{"formula": "Si0.5Ge0.5(100)-(2×1), with one H on each dimer atom", "case": "recoil ejection of SiH from the surface, kick along the outward normal to the group SiH as a whole, which has 3 Si-Ge bonds to the surface and whose Si lies 1.47 Å below the highest atom, 1.22 nm² cell at 0 K", "xc": "r2SCAN", "mean length of its Si-Ge bonds to the surface (before the kick) [Å]": 2.40, "Si-H bond length within the group (before the kick) [Å]": 1.49, "total Bader charge of the group (before the kick) [e]": 0.30}